Ruthenium hopping between interstitial positions in anatase titanium dioxide (path: the lowest for long-range travel, charge +4) was studied in DFT-HSE06 (remark: not checked against measurements), where its migration barrier equals 1.56 eV.
MoOCl(a) → MoO(a) + Cl(a) on Si-terminated Mo3Si(110) predosed to a coverage of 11.8 O atoms/nm² (surface cell area 1.35 nm²) was studied in r2SCAN+rVV10//rev-vdW-DF2 (remark: the same calculation in rev-vdW-DF2 missed its lab check on clean surfaces' barriers; the layer has a lower arrangement that the search missed; the barrier may be too high, as the path starts above the reactants' lowest state; the surface itself rearranges; the layer rearranges into a higher form than its reference, and a lower one may exist), where its coverage-induced shift of the transition-state energy from its clean-surface value, both relative to the gas phase equals 0.89 eV.
Within HSE06 + transition-state theory with r2SCAN prefactors, interstitial hydrogen in amorphous indium gallium zinc oxide (In:Ga:Zn = 10:1:1) (sample #4, 177 atoms) (remark: a learned potential made the glass; the activation energy is too high, to judge by measurements) is found to have a lg(D / cm² s⁻¹) at 100 °C for q = +1 of -20.9, a lg(D / cm² s⁻¹) at 200 °C for q = +1 of -17.0 and a lg(D / cm² s⁻¹) at 300 °C for q = +1 of -14.4.
The etch step (*Si)SiH3 → *SiH + SiH2(g) (SiH2 leaving; once the site has reacted with 2 H2) on Si0.5Ge0.5(100)-2×1 with one H saturating the dangling bond of each dimer atom (at the Si initially bonded to H at 1.48, 1.49 and 1.49 Å and to Si at 2.35 Å, breaking its 1.48 Å and 2.35 Å bonds, 1.22 nm² cell) was studied in HSE06-D3(BJ)//r2SCAN+rVV10 (remark: r2SCAN+rVV10 missed its lab check on barriers; a lower path may exist; may include the relief of strain in an etched pit; no saddle was found; one random arrangement of the alloy), where its activation energy E_a equals 2.91 eV.
The reaction Si-O + NH3 → Si-NH2 + H-O of one molecule with one Si-O bond in densified amorphous SiO2 (at one 1.62 Å bond picked as typical, with the attacked Si bonded to 4 O, and the leaving O to 2 Si at an angle of 125° to the bond, with the molecule beside it, before it reacts) was studied in r2SCAN+rVV10 (remark: the glass is a bond-switching model; other bonds change too), where its Bader charge on Si at the site of attack equals 3.27 e, its Bader charge q(O) of the leaving atom equals -1.62 e, its Bader charge of the nitrogen from the molecule equals -1.34 e and its Bader charge of the transferred hydrogen equals 0.47 e.
An N atom (in C2H8N, which has no bond to the surface; bonded to 2 H and 2 C; donating 2 H bonds to O) of reacted HNMe2 (turned into C2H8N (with H from the slab, with no bond to the surface)) on hydroxylated α-Al2O3(0001), with 5.1 terminal OH and 5.1 bridging OH per nm² (coverage 0.73 per nm²) was studied in PBEsol ΔSCF on r2SCAN+rVV10 geometries (remark: other products may be lower), where its N 1s binding energy (referenced to the vacuum level of the adsorbate-free surface, calibrated to one measured line) equals 407.42 eV.
An O atom (bonded to 1 In and 2 Ga at 1.89 to 2.02 Å) in amorphous In-Ga oxide (In:Ga = 1:2) (defect-free, quenched sample 7) was studied in HSE06 on r2SCAN geometries (remark: such values missed their lab check; a learned potential made the glass), where its ¹⁷O quadrupolar coupling constant C_Q equals 4.41 MHz.
Within DFT-r2SCAN, an excess oxygen atom in a-W64B20N16 (before zero-point correction, for one supercell, atom in its lowest-energy position 1.99 Å, 2.19 Å, 2.21 Å and 2.27 Å from four nearby W atoms) (remark: not checked against measurements; a most stable site has a host atom moved to another place, and a lower one may have been missed; a learned potential made the glass) is found to have a ΔE_sol per atom from triplet O2(g) at the lowest-energy site of -2.70 eV.